Calculated properties

crystal, symmetry, theory, "min ω_opt(Γ) (r2SCAN, < 0 if imaginary) [cm-1]", "highest zone-centre mode frequency from r²SCAN, neglecting LO–TO splitting [cm-1]", softest cell-doubling zone-boundary phonon in r2SCAN (imaginary frequencies given as negative) [cm-1], r2SCAN most negative phonon frequency (0 if no imaginary modes) [cm-1], upper limit of the r2SCAN phonon spectrum [cm-1]
LaSe8Zr4, "R-3m, #166", "r2SCAN, harmonic", 66, 265, -44, -44, 273